DFT results

Compound & Symmetry & Method & Electron DOS mass m$_{de}$ [mₑ] & Effective density of states at the conduction band edge at 300 K [cm^-3] & Energy offset of the second conduction band from the first [eV] & Effective mass of a hole (m*$_{h}$) [mₑ] & Hole DOS mass m$_{dh}$ [mₑ] & Valence band effective density of states N$_{v}$ at 300 K [cm^-3] \\
\hline
Ba2InGaO5 & Imma & r²SCAN & 0.29 & 3.9e+18 & 1.81 & 0.74 & 1.9 & 6.8e+19 \\